1. isolated slab of 6 cation layers cut parallel to the (001) plane of β-Ga₂O₃ (space group C2/m), indexed using lattice parameters 12.2, 3.0 and 5.8 Å, 2×1 simulation cell, 5 H₂O per 37 Å² added to each of the two surfaces: PBEsol on r2SCAN+rVV10 geometries (remark: not checked against measurements) energy relative to the bulk β (C2/m) phase and free H2O at 0 K -236.5 meV per cation